{"compound": "cubic FeGe", "system": "(100) face", "method": "r²SCAN", "work function [eV]": 4.49}
{"compound": "HfSi2 (hafnium silicide)", "space_group": "P6_222", "method": "r²SCAN", "density [g/cm³]": 8.11, "energy above competing phases [meV/atom]": 113, "cohesive energy [eV/atom]": 5.72, "states at Fermi level [per eV per atom]": 0.33, "lab value": "HfSi2 (Cmcm): density 8.03 g/cm³ (theoretical density)"}
{"compound": "CaSn4Te5 (calcium tin telluride)", "space_group": "I4/mmm", "system": "(110) face", "method": "r²SCAN+rVV10", "ionization potential [eV]": 4.38}
{"compound": "CrTiVTe4 (chromium titanium vanadium telluride)", "space_group": "Cm", "system": "temperature: 300", "method": "Boltzmann equation in the hybrid HSE06", "mean width of the phonons, as a share of their frequency, at 300 K by the Boltzmann equation in HSE06 [%]": 2.37, "share of the lattice thermal conductivity that is tunnelling between modes at 300 K by the Boltzmann equation in HSE06 [%]": 7.41}
{"compound": "intermetallic ZrBe2", "space_group": "P6/mmm", "method": "r²SCAN", "formation energy [eV per atom]": -0.19}
{"compound": "CsCuO2 (cesium copper oxide)", "space_group": "Cmcm", "method": "r²SCAN+U", "lattice thermal conductivity along a at 300 K by the Boltzmann equation in r2SCAN+U [W/(m K)]": 1.08, "lattice thermal conductivity along b at 300 K by the Boltzmann equation in r2SCAN+U [W/(m K)]": 1.16, "lattice thermal conductivity along c at 300 K by the Boltzmann equation in r2SCAN+U [W/(m K)]": 11.62, "lattice thermal conductivity in its best direction at 300 K by the Boltzmann equation in r2SCAN+U [W/(m K)]": 11.62, "free path beyond which half of the heat is carried at 300 K by the Boltzmann equation in r2SCAN+U [nm]": 8.6, "mean lattice thermal conductivity with one isotope of each element at 300 K by the Boltzmann equation in r2SCAN+U [W/(m K)]": 4.70}
{"compound": "BeAg2SiS4", "space_group": "I-4", "method": "r²SCAN", "lattice thermal conductivity in its best direction at 300 K by the Boltzmann equation in r2SCAN [W/(m K)]": 1.50}
{"compound": "ordered In0.5Ga1.5O3", "space_group": "Cm", "method": "r²SCAN", "formation energy [eV per atom]": -2.00}
{"compound": "Pt2InGa", "space_group": "Pmmn", "system": "wavelength: 1200, thickness: 10", "method": "r²SCAN", "least plasma energy over polarisations [eV]": 4.83, "ratio of the second-greatest to the greatest of the three principal plasma energies": 0.89, "reflectance at 1200 nm [%]": 81, "plasmonic quality −ε1/ε2 at 1200 nm": 1.68, "lightness L*": 77, "redness a*": 0.00}
{"compound": "α-MnMoO4", "space_group": "C2/m", "system": "temperature: 300", "method": "Boltzmann equation in PET-OMat, on a structure that the potential relaxed and DFT didn't", "mean width of the phonons, as a share of their frequency, at 300 K by the Boltzmann equation in a learned potential [%]": 8.23}
{"compound": "Ca2In2SeS4", "space_group": "P-3m1", "method": "rev-vdW-DF2", "density [g/cm³]": 3.70, "energy above competing phases [meV/atom]": 56}
{"compound": "AsF5", "space_group": "P63/mmc", "method": "the Bethe-Salpeter equation for an X-ray absorption spectrum (on r²SCAN's bands)", "remark": "at one of F's 2 sites", "cross-section at the first peak of the F K edge by the Bethe-Salpeter equation [Mb]": 2.58}
{"compound": "ThNBr", "space_group": "P4/nmm", "method": "r²SCAN", "density [g/cm³]": 8.02, "energy above competing phases [meV/atom]": -332, "cohesive energy [eV/atom]": 6.26}
{"compound": "Ga4S (gallium sulfide)", "space_group": "I4/m", "method": "Meep, on r²SCAN+rVV10", "wire-grid extinction ratio at 193 nm [dB]": 7.7, "wire-grid transmittance at 193 nm [%]": 28}
{"compound": "Sc3IrB7", "space_group": "Cmcm", "method": "linear response in r²SCAN", "electron-phonon coupling λ": 0.24}
{"compound": "CaGd4O7 (calcium gadolinium oxide)", "space_group": "P-1", "method": "r²SCAN", "bulk modulus [GPa]": 132}
{"compound": "tetragonal PdS", "method": "HSE06", "calculated least direct gap [eV]": 1.06, "lab value": "band gap 1.6 eV (approximate, n-type)"}
{"compound": "Mg5Li2Si4O14", "space_group": "P-1", "system": "without spin polarization", "method": "r²SCAN+U", "volume [Å³ per atom]": 10.8}
{"compound": "InGaSe3 (indium gallium selenide)", "space_group": "P6_1", "system": "(11-20) face", "method": "r²SCAN+rVV10", "ionization potential [eV]": 5.98}
{"compound": "Hg2CdTe2Se", "space_group": "Imm2", "system": "(100) surface", "method": "r²SCAN", "surface energy [J/m²]": 0.20}
{"compound": "LaBO3", "space_group": "Pnma", "system": "temperature: 300", "method": "Boltzmann equation in PET-MAD, on a structure that the potential relaxed and DFT didn't", "mean lattice thermal conductivity at 300 K by the Boltzmann equation in a learned potential [W/(m K)]": 3.32, "lattice thermal conductivity in its best direction at 300 K by the Boltzmann equation in a learned potential [W/(m K)]": 3.60, "lattice thermal conductivity in its worst direction at 300 K by the Boltzmann equation in a learned potential [W/(m K)]": 3.05, "ratio of the best direction's lattice thermal conductivity to the worst's at 300 K by the Boltzmann equation in a learned potential": 1.18, "mean lattice thermal conductivity with one isotope of each element at 300 K by the Boltzmann equation in a learned potential [W/(m K)]": 3.58, "mean width of the phonons, as a share of their frequency, at 300 K by the Boltzmann equation in a learned potential [%]": 2.51}
{"compound": "Ba2Cd6Ge3 (barium cadmium germanide)", "space_group": "P-62m", "method": "r²SCAN", "net magnetic moment [μB per atom]": 0.00}
{"compound": "AlNb4C3 MAX phase", "method": "r²SCAN", "net magnetic moment [μB per atom]": 0.00}
{"compound": "MgGeP2", "space_group": "I-42d", "system": "carriers: holes", "method": "PBEsol, with the gap widened to HSE06's", "electronic permittivity with the gap widened to HSE06's": 8.4, "static permittivity with the gap widened to HSE06's": 10.8}
{"compound": "Sc3ZnO", "space_group": "Pm-3m", "method": "r²SCAN", "formation energy [eV per atom]": -1.52}
{"compound": "cubic Sn2Bi2O7", "method": "HSE06 with independent particles", "Abbe number on HSE06's bands": 23.6, "electronic permittivity by independent particles on HSE06's bands": 4.82}
{"compound": "AlCuTeSe", "space_group": "Cc", "method": "DD-RSH-CAM with spin-orbit coupling", "calculated band gap [eV]": 2.63}
{"compound": "CaBi2Se4 (calcium bismuth selenide)", "space_group": "R-3m", "method": "r²SCAN+rVV10", "formation energy [eV per atom]": -0.96}
{"compound": "CaZn2N2 (calcium zinc nitride)", "space_group": "P-3m1", "method": "HSE06", "lattice thermal conductivity in its best direction at 300 K by the Boltzmann equation in HSE06 [W/(m K)]": 10.85}
{"compound": "NaMg2F5", "space_group": "Cmcm", "method": "HSE06", "calculated band gap [eV]": 8.62}
{"compound": "ordered Hg0.5Zn0.5Te", "space_group": "P-4m2", "method": "r²SCAN+rVV10", "lattice thermal conductivity in its best direction at 300 K by the Boltzmann equation in r2SCAN [W/(m K)]": 1.68}
{"compound": "La2Sn2O7", "space_group": "Fd-3m", "method": "r²SCAN with the gap of HSE06, with independent particles", "film's extinction coefficient k at 365 nm": 0.00, "film's refractive index n at 365 nm": 2.09}